First-principles data

- B2 Ti1 in No. 164, Mn substitutional on Ti, substituted fraction x = 1/18: SevenNet-0 (machine-learned potential) substitution energy 2.23 eV